Simulation summary

gaseous NClBr2, name: dibromochloroamine; ωB97M-V//ωB97X-D3(BJ); proportion of Br 4p character in the extra electron's orbital in the optimised anion structure 89 %; proportion of N 2p character in the extra electron's orbital in the optimised anion structure 7 %